First-principles data

Compound	Symmetry	System	Theory	CBM depth below vacuum [eV]
Mg2AgInS4	Cm	(0 1 0) slab, 10.1 Å thick layer	HSEsol	3.98
SrTcO3	C2/m	(0 0 1) slab, 8.2 Å thick layer	DFT (PBEsol)	3.93
In2AlPAs2	I-4m2	(1 0 0) slab, 8.3 Å thick layer	hybrid DFT (HSE06)	3.74
CdCo2F6	P-31m	(10-10) slab, 4.5 Å thick layer	HSEsol	3.16